{"compound": "orthorhombic ZnBaGeSe4", "space_group": "No. 40", "method": "r2SCAN+rVV10", "Ba a-axis RMS displacement at 298 K [Å]": 0.112, "rms displacement u_rms of Ba along [010] at T = 298 K [Å]": 0.109, "√⟨u_c²⟩ of Ba at 298 K [Å]": 0.145, "Zn a-axis RMS displacement at 298 K [Å]": 0.145, "rms displacement u_rms of Zn along [010] at T = 298 K [Å]": 0.141, "√⟨u_c²⟩ of Zn at 298 K [Å]": 0.100}